First-principles data

crystal; space group; system; method; remark; result
BN; No. 187; Vac_N^{0} center (site 2 of 2), 36-atom supercell, N-rich conditions; DFT-LDA; doubtful: it includes the strain energy of another functional's geometry; formation energy 8.7 eV
ordered Na0.5Li0.5CaHSiO4; No. 1; -; DFT (PBEsol); -; "hole mass (harmonic mean over directions) 2.027 m_e; energy of mixing from NaCaHSiO4 and LiCaHSiO4 in the P21 structure 3.092 meV/atom"
NbTaO5(010) surface; No. 8; 9.6 Å thick; DFT (PBE); -; theoretical smallest direct gap 2.143 eV
Re2Ta; No. 139; Hf_Re center, 1 in every 18 substituted; DFT (PBEsol); doubtful; substitution energy -1.0 eV